Computed values

Nd₃ReO₇ (space group Cmcm, orthorhombic) / r²SCAN / mean field temperature without 4f moments 296 K / Curie Weiss temperature without 4f moments -260 K